DFT results

Task: estimate the rev-vdW-DF2 result for GeSb2Se2Te2 [R3m].
Answer: c13 23.23 GPa, c33 41.42 GPa, c44 25.91 GPa and ν_VRH 0.247